First-principles data

A-type Y₂O₃ by HSE06 -> calculated VBM–CBM gap 5.75 eV; vs measured: Y2O3 (Ia-3): band gap 5.6 eV (approximate)
hexagonal BaBr₂ by HSE06 -> calculated VBM–CBM gap 4.92 eV
Ag₃TaTe₄ (P4̄3m) by HSE06 -> calculated VBM–CBM gap 1.90 eV
YTeO3(NO3) (Cmce) by r2SCAN+rVV10 -> calculated VBM–CBM gap 3.14 eV
Hf₄Co₃Ru (I4/mmm) by r²SCAN -> calculated VBM–CBM gap 0.00 eV
spinel Cu₃Mn₃O₈ by r2SCAN+U -> calculated VBM–CBM gap 0.10 eV
CuGaTeS (I2₁2₁2₁) by HSE06 -> calculated VBM–CBM gap 1.32 eV
Ba₂PuSbO₆ (C2/m) by r2SCAN+U -> calculated VBM–CBM gap 1.96 eV
MgMnSe₂ (P4̄m2) by GW (G0W0@r2SCAN) -> calculated VBM–CBM gap 3.88 eV
Rb₄HgS₃ (Cc) by r2SCAN+rVV10 -> calculated VBM–CBM gap 2.25 eV
Sc2MgN (Cmcm) by r²SCAN -> calculated VBM–CBM gap 0.00 eV
RuIrGaAl (Pmmm) by r²SCAN -> calculated VBM–CBM gap 0.00 eV